{"formula": "Mn₆Se₄TeS", "sg": "Cm", "xc": "vdW-DF2", "total magnetic moment per atom [μ_B/atom]": 2.4}
{"formula": "ZrNbSn", "sg": "I4/mmm", "case": "+1% equibiaxial strain in (110)", "xc": "DFT (LDA)", "N(E) within ~0.2 eV of EF [states/eV per atom]": 0.563, "E_strain [meV per atom]": 4.319, "average in-plane stress (tensile positive) [GPa]": 3.326}
{"formula": "CrSe₂", "sg": "R3̄m", "xc": "hybrid DFT (HSE06)", "total magnetic moment per atom [μ_B/atom]": 0.8}
{"formula": "SnPbHf2O6", "sg": "R3m", "xc": "DFT (PBEsol)", "electron effective mass [m₀]": 0.36}
{"formula": "Ag₂ZnSiSSe₃", "sg": "Cm", "xc": "hybrid DFT (HSE06)", "minimum first-shell distance around Se [Å]": 2.287, "distance from selenium to the furthest atom in its first coordination sphere [Å]": 2.669}
{"formula": "CsPbIrH₆", "sg": "P3m1", "xc": "WC", "calculated minimum direct band gap [eV]": 2.145}
{"formula": "CoWMo₆", "sg": "C2/m", "xc": "hybrid DFT (HSE06)", "remark": "not the ground state", "calculated Eg [eV]": 0.0}
{"formula": "AgPb2Br5", "sg": "C2/c", "case": "at 0.5 GPa", "xc": "DFT (PBEsol)", "remark": "without LO-TO splitting", "highest-frequency Γ mode without LO–TO splitting [cm-1]": 140}
{"formula": "MoTiSiGe3", "sg": "C2", "case": "-0.75% biaxial strain in the (010) plane", "xc": "DFT (PBEsol)", "remark": "without LO-TO splitting", "highest-frequency Γ mode without LO–TO splitting [cm-1]": 361}
{"formula": "Zn₂Ga₃ScO₈", "sg": "R3̄m", "case": "at the lattice parameters of Zn₂Ga₃AlO₈", "xc": "DFT (r2SCAN)", "ε(0)": 10}
{"formula": "Sn4SSeTe2", "sg": "R-3m", "case": "on the lattice of Pb4SSeTe2", "xc": "B3LYP+SOC", "calculated Eg [eV]": 0.8}
{"formula": "CuScTe₂", "sg": "I4̄2d", "xc": "HISS", "calculated minimum direct band gap [eV]": 2.321}